With LDA, we obtain for cubic Laves phase Rh2Sr (remark: without LO-TO splitting) a maximum zone-center phonon frequency (no LO-TO splitting) of 248 cm⁻¹.
Calculations on PtPdSi (F-43m) with PBEsol (remark: without LO-TO splitting) yield a maximum zone-center phonon frequency (no LO-TO splitting) of 331 cm⁻¹.